DFT results

Crystal & Symmetry & Functional & Remark & Energy of formation [eV per atom] & experiment \\
\hline
ZrS2 & #29 & MACE-MPA-0 (machine-learned potential) & - & -1.40 & ZrS2 (hexagonal, P-3m1): formation enthalpy -577.4 kJ/mol (298 K) \\
Al3Cu2 & P-3m1 & SevenNet-l3i5 (machine-learned potential) & - & -0.18 & - \\
LiAsF6 & #148 & r2SCAN+rVV10+SOC & - & -2.52 & - \\
CaSnO2 & #51 & SCAN & doubtful: it includes the strain energy of another functional's geometry & -2.17 & - \\